Calculated properties

* OH-terminated amorphous SiO2 (4.1 OH nm⁻²), reaction O-H* + GaMe3 → O-GaMe2* + CH4 (GaMe3 = trimethylgallium), 1.45 nm² periodic slab, gas held at 10 Pa: transition-state theory on r²SCAN+rVV10 (remark: this method missed its lab check on sticking probabilities; one patch of a glass that a learned potential made; the slab has a lower form) lg(r_net / s⁻¹) per site, competing pathways excluded, T = 150 °C 4.0, lg(r_net / s⁻¹) per site, competing pathways excluded, T = 250 °C 3.2, lg(r_net / s⁻¹) per site, competing pathways excluded, T = 350 °C 2.5, lg(r_net / s⁻¹) per site, competing pathways excluded, T = 450 °C 2.1
* zinc-blende GaAs (F-43m), Fe on Ga's site: HSE06 (remark: spin-orbit coupling matters here, and is left out; less sure for a partly filled d or f shell; this method missed its lab check) transition level ε(−/0) measured from the VBM 0.37 eV, transition level ε(−/0) measured down from the CBM 0.98 eV [experiment: GaAs (F-43m): defect level above the valence band 0.52 eV (for Fe, acceptor, 0/-, Ga site), defect level below the conduction band 0.85 eV (for Fe, 218 K, acceptor, substitutional, DLOS)]
* gaseous tris(diethylamido)aluminium (Al(NEt2)3), Al atom (bonded to 3 N), in the isolated-molecule limit: PBEsol ΔSCF on r²SCAN+rVV10 geometries (remark: its lab check passed, but lacked some of these elements; its calibration, in a metal, may not carry over) binding energy E_b of the aluminum 2p3/2 level with respect to the vacuum level on a scale anchored to one measured peak 78.38 eV
* decomposition of the SiH adsorbate to H and Si adatoms on cobalt (0001): harmonic transition-state theory on RPBE//rev-vdW-DF2 (remark: the saddle is mainly another motion than the bond's breaking) 200 °C forward rate constant, log10(k/s⁻¹) 7.5, 300 °C forward rate constant, log10(k/s⁻¹) 8.5, 400 °C forward rate constant, log10(k/s⁻¹) 9.2, log10 of the reverse rate coefficient in s⁻¹ per surface site at 300 °C, for unit coverages of the reacting species 8.7
* clean W(110) surface, reaction RuCp2 → Ru(C5H5)* + C5H5* (RuCp2 = bis(cyclopentadienyl)ruthenium), 1.13 nm² supercell: RPBE//r²SCAN+rVV10 (remark: not checked against measurements) reaction energy from the separated reactants to the adsorbed products -2.34 eV
* bare Cu(100), Cl atom (in ClMoO2; bonded to Mo) of reacted MoO2Cl2 (split into ClMoO2 (on Cu) and Cl (on Cu)), coverage 0.99 per nm²: r²SCAN on r²SCAN+rVV10 geometries (remark: other products may be lower) Bader effective charge of chlorine in the ground state -0.52 e, q_Bader(Cl) with the core hole (hole charge included) 0.02 e, extra electrons in the adsorbate's Bader volumes with the core hole relative to the ground state (overestimate of charge transfer) 0.80
* gas-phase reaction cyclo[CH(CH2CH3)CH2CH2CH2CH2CH2] → cyclo[CH(CH2)CH2CH2CH2CH2CH2] + CH3: a collision-limit estimate on r²SCAN-D4//PBE0-D3(BJ) with Lindemann falloff (remark: not checked against measurements) log k upper limit (base 10, k in s⁻¹) at 300 °C and 100 Pa N2 -11.4
* gas-phase reaction BMe2(iBu) → BHMe2 + Me2C=CH2: transition-state theory on ωB97M-V (remark: not checked against measurements) log10 of the high-pressure-limit rate constant in s⁻¹ at 200 °C -1.4, log10 of the high-pressure-limit rate constant in s⁻¹ at 300 °C 1.0, log10 of the high-pressure-limit rate constant in s⁻¹ at 400 °C 2.7